Crystal  Space group  Theory  Result
MnPd6Ag3  P2_1/m, no. 11  DFT (r2SCAN)  formation energy -0.15 eV/atom
CoGeAs  P21/c  DFT (r2SCAN)  bulk modulus 130 GPa